Simulation summary

At the HSE06 on r²SCAN+rVV10 geometries level, a rock-salt CaO supercell with 1 of its 16 Ca atoms replaced by Be (at equilibrium lattice parameters) (remark: not checked against measurements) shows an E − [0.937 E(rs-CaO) + 0.063 E(wz-BeO)] of 119.7 meV per formula unit.